[r2SCAN meta-GGA] Cs2Au2Cl5 in P-1: r2SCAN plasma frequency anisotropy ωp,max/ωp,mid = 12.1